Calculated properties

[PET-OMat-S (machine-learned potential)] rhombohedral Al3GaP2As2 [R3m] (remark: doubtful: the cell and its end members may not have kept one structure): energy of mixing from Al2PAs and Ga2PAs in the R3m structure = 4.452 meV/atom